DFT results

PrPd2As2 (I4/mmm), (105) surface; r2SCAN; work function 3.58 eV
ZnIn2SnO6 (01-12) surface (R3); r²SCAN+rVV10; surface energy 1.58 J/m²